[DFT (r2SCAN)] TiTaMo (space group No. 12): magnetic moment = 0.00 μB per atom
[DFT (r2SCAN)] LiAg2Ge (space group Fm-3m): compression modulus = 76 GPa